Computed values

Task: estimate the r²SCAN result for Ag at the Rh(111)/β-Si$_3$N$_4$(0001) coincidence interface (optimal segregation site, A = 1.56 nm² per solute, coincidence lattice of 25:3 surface meshes, azimuthal rotation 30°, Si$_3$N$_4$ strained by 2% and 2%) (remark: an idealized interface, with no sites tried inside the Si3N4).
Answer: nearest Rh neighbor distance of the Ag solute 2.68 Å, nearest Si neighbor distance of the Ag solute 2.84 Å, nearest N neighbor distance of the Ag solute 2.86 Å, Bader charge of the Ag solute 0.16 e and Voronoi volume V$_V$ of solute Ag 15.9 Å^3